Task: estimate the DFT-r2SCAN result for B2Fe5Hf2Si [P4/mbm].
Answer: 2p orbital population per B atom (occupied states) 2.7 and occupied B 2p band center relative to the Fermi level -3.94 eV

Task: estimate the DFT-r2SCAN result for La5IrAg2 [Pbam].
Answer: 4d orbital population per Ag atom (occupied states) 9.7 and occupied Ag 4d band center relative to the Fermi level -5.16 eV

Task: estimate the r2SCAN+rVV10 result for I6PaPd [C2/m].
Answer: 4d orbital population per Pd atom (occupied states) 9.2, Pd 4d-band center vs. VBM (occupied states) -1.88 eV, 6d orbital population per Pa atom (occupied states) 2.8, 5f orbital population per Pa atom (occupied states) 1.7, Pa 5f-band center vs. VBM (occupied states) -1.66 eV and 5p orbital population per I atom (occupied states) 5.1

Task: estimate the DFT-r2SCAN result for V2W [P-3m1].
Answer: 3d orbital population per V atom (occupied states) 3.9, occupied V 3d band center relative to the Fermi level -1.48 eV, 5d orbital population per W atom (occupied states) 5.1 and occupied W 5d band center relative to the Fermi level -2.27 eV

Task: estimate the DFT-r2SCAN result for Be2BiF8Rb [R32].
Answer: 4p orbital population per Rb atom (occupied states) 6.0, Rb 4p-band center vs. VBM (occupied states) -6.44 eV, 6s orbital population per Bi atom (occupied states) 1.9, Bi 6s-band center vs. VBM (occupied states) -6.93 eV, 6p orbital population per Bi atom (occupied states) 0.9 and Bi 6p-band center vs. VBM (occupied states) -4.11 eV

Task: estimate the DFT-r2SCAN result for MgV2Rh3Sb3 [Cc].
Answer: 3d orbital population per V atom (occupied states) 3.8, V 3d-band center vs. VBM (occupied states) -1.61 eV, 4d orbital population per Rh atom (occupied states) 8.5, Rh 4d-band center vs. VBM (occupied states) -3.02 eV, 5s orbital population per Sb atom (occupied states) 1.6 and Sb 5s-band center vs. VBM (occupied states) -10.01 eV

Task: estimate the r2SCAN+rVV10 result for GaPSe2S2 [P1].
Answer: 3p orbital population per S atom (occupied states) 4.5 and S 3p-band center vs. VBM (occupied states) -2.81 eV

Q: What does DFT-r2SCAN give for Ir5NpP2 [Immm]?
A: The 6d orbital population per Np atom (occupied states) is 2.7, the occupied Np 6d band center relative to the Fermi level is -3.67 eV, the 5f orbital population per Np atom (occupied states) is 4.0, the occupied Np 5f band center relative to the Fermi level is -1.34 eV, the 5d orbital population per Ir atom (occupied states) is 7.8 and the occupied Ir 5d band center relative to the Fermi level is -3.64 eV.

Q: What does DFT-r2SCAN give for CsMo2O8Pr [Pccm]?
A: The 5p orbital population per Cs atom (occupied states) is 6.0, the Cs 5p-band center vs. VBM (occupied states) is -5.82 eV, the 5d orbital population per Pr atom (occupied states) is 1.1, the Pr 5d-band center vs. VBM (occupied states) is -2.75 eV, the 4d orbital population per Mo atom (occupied states) is 3.4 and the Mo 4d-band center vs. VBM (occupied states) is -3.57 eV.

Q: What does DFT-r2SCAN give for GaMn4Mo [F-43m]?
A: The 4p orbital population per Ga atom (occupied states) is 2.6 and the occupied Ga 4p band center relative to the Fermi level is -3.85 eV.

Q: What does r2SCAN+rVV10 give for C36H34N2 [P-1]?
A: The 2p orbital population per C atom (occupied states) is 2.8, the C 2p-band center vs. VBM (occupied states) is -5.57 eV, the 1s orbital population per H atom (occupied states) is 0.7, the H 1s-band center vs. VBM (occupied states) is -6.31 eV, the 2p orbital population per N atom (occupied states) is 3.0 and the N 2p-band center vs. VBM (occupied states) is -6.35 eV.

Task: estimate the r2SCAN+rVV10 result for C4H6FN3Zn [I-42d].
Answer: 3d orbital population per Zn atom (occupied states) 10, Zn 3d-band center vs. VBM (occupied states) -3.89 eV, 2p orbital population per C atom (occupied states) 2.7, C 2p-band center vs. VBM (occupied states) -4.52 eV, 2p orbital population per N atom (occupied states) 3.6 and N 2p-band center vs. VBM (occupied states) -3.91 eV

Q: What does DFT-r2SCAN give for Hf6Ir5V [Cmmm]?
A: The 5d orbital population per Hf atom (occupied states) is 3.0, the occupied Hf 5d band center relative to the Fermi level is -3.31 eV, the 3d orbital population per V atom (occupied states) is 4.1, the occupied V 3d band center relative to the Fermi level is -0.92 eV, the 5d orbital population per Ir atom (occupied states) is 7.9 and the occupied Ir 5d band center relative to the Fermi level is -3.70 eV.

Q: What does r2SCAN+U give for NiAsO4·H2O [C2/c]?
A: The 3d orbital population per Ni atom (occupied states) is 8.0, the Ni 3d-band center vs. VBM (occupied states) is -3.22 eV, the 1s orbital population per H atom (occupied states) is 0.4, the H 1s-band center vs. VBM (occupied states) is -7.10 eV, the 4s orbital population per As atom (occupied states) is 0.5 and the As 4s-band center vs. VBM (occupied states) is -8.74 eV.

Q: What does r2SCAN+U+rVV10 give for CeFeI6 [P-31m]?
A: The 5d orbital population per Ce atom (occupied states) is 2.2, the 4f orbital population per Ce atom (occupied states) is 1.1, the Ce 4f-band center vs. VBM (occupied states) is -0.79 eV, the 3d orbital population per Fe atom (occupied states) is 6.3, the Fe 3d-band center vs. VBM (occupied states) is -4.28 eV and the 5p orbital population per I atom (occupied states) is 5.2.

Q: What does DFT-r2SCAN give for Al3C3Ta4Zr2 [C2/c]?
A: The 2p orbital population per C atom (occupied states) is 3.2 and the occupied C 2p band center relative to the Fermi level is -4.57 eV.